Simulation summary

PBEsol run on PtCuAl₂ (P2₁) finished: density of states within about 0.2 eV of the Fermi energy = 0.260 states/eV per atom
GFN1-xTB (tight binding) run on beta-silicon nitride (P6₃/m), substitutional Se impurity at the N site (site 2 of 2), 1 out of 16 finished: computed highest occupied to lowest unoccupied eigenvalue gap = 0.000 eV
PBE run on Ni (Fm-3m), Mo substituting for Ni, 1 in 27 finished: unit-cell parameter a = 3.534 Å, ⟨d⟩ from the doped site to its 12 NNs = 2.505 Å, volumetric strain based on volume per atom = 1.307 %
PBE run on CuSe2 (Pa-3) finished: unit-cell parameter a = 6.176 Å; vs experiment: a = 6.116 Å (krutaite)